DFT results

Task: estimate the GGA-PBEsol result for TaMo10 in C2/m.
Answer: density of states within about 0.4 eV of the Fermi level 0.591 states/eV per atom

Task: estimate the r²SCAN result for KNa2Ga3Te6 in C2/m.
Answer: density 5.074 g/cm³, mean distance to the nearest neighbour 2.922 Å, lattice constant a 7.175 Å, lattice constant b 12.41 Å, lattice constant c 8.136 Å and β of the conventional cell 106.8 °

Q: What does PBEsol+D3(BJ) give for the In_{Ga} (q = 0) defect (site 1 of 6) in InGa6Sb7 in P1 (28-atom cell, μi = μi(pure element)) (remark: doubtful: it includes the strain energy of another functional's geometry)?
A: The defect formation energy is 0.14 eV.

Q: What does GGA-PBEsol give for MgHgZn2SeS3 in Cm?
A: The longitudinal speed of sound in a polycrystal is 4.324 km/s, the transverse speed of sound in a polycrystal is 2.104 km/s and the elastic Debye temperature is 250.1 K.

Task: estimate the LDA result for the V_{Ag} (q = 0) defect in AgCu4In in F-43m (24-atom cell, μi = μi(pure element)) (remark: doubtful: it includes the strain energy of another functional's geometry).
Answer: defect formation energy 1.11 eV

Task: estimate the GGA-PBEsol result for the La_{U} defect in UCu2Si2 in I4/mmm (substitution level 1/5).
Answer: density of states within about 0.4 eV of the Fermi level 1.143 states/eV per atom, spin polarisation near the Fermi level 68.75 %, net spin moment of the cell 9.312 μB and largest spin moment on one atom 1.947 μB

Task: estimate the r2SCAN+SOC result for the Ga_{Al} defect in Y3AlC3 in Pmma (substitution level 1/4).
Answer: density of states within about 0.4 eV of the Fermi level 0.288 states/eV per atom

Q: What does MS-PBEl give for a (0 1 0)-oriented surface of Ba4Ag2N in P21/m (11.5 Å thick)?
A: The computed band gap is 0.00 eV.